Computed values

formula & space group & theory & formation energy from the elements [eV per atom] \\
\hline
tetragonal HfScAs$_{2}$ & P4/mmm & DFT (r2SCAN) & -1.37 \\
trigonal Zn$_{3}$Cu$_{11}$GeS$_{15}$ & P31m & DFT (r2SCAN) & -0.44 \\